Computed values

| Crystal | Space group | System | Method | Remark | Result |
|---|---|---|---|---|---|
| In2GaAs3 | I-4m2 | neutral arsenic vacancy, site 2c at 0 0.5 0.25, As-rich | r2SCAN+rVV10 | - | defect formation energy 2.42 eV |
| W2MoSe2S4 | P-6m2 | Sm on W's site | r2SCAN+rVV10 with HSE06 band edges | further charges may be stable | zero phonon line (electron capture at charge 0) 1.20 eV; relaxation energy (electron capture at charge 0) 0.05 eV; emission peak if radiative (electron capture at charge 0) 1.15 eV; emission width at 300 K (electron capture at charge 0) 0.12 eV |